Calculated properties

Task: estimate the RPBE//rev-vdW-DF2 result for the reaction 5 Ni2Al3(s) + Ni(iPr-dad)2(g) → 11 NiAl(s) + 4 AlN(s) + 8 C(s) + 8 CH4(g) (iPr-dad: 1,4-diisopropyl-1,4-diazabutadiene) (remark: this method missed its lab check, putting depositions too far uphill).
Answer: electronic energy of reaction -14.79 eV, Gibbs reaction energy at 200 °C, all gases at 1 bar each -19.79 eV, Gibbs reaction energy at 300 °C, all gases at 1 bar each -20.68 eV and Gibbs reaction energy at 400 °C, all gases at 1 bar each -21.55 eV

Q: What does r²SCAN give for one additional Ga atom in an amorphous SiO2 network carrying one OH group per six Si atoms (q = +2, average of the lowest-energy sites of the cells) (remark: the glass is a bond-switching model)?
A: The net atomic charge of Ga from Bader analysis is 1.46 e and the total spin magnetic moment is 1 Bohr magnetons.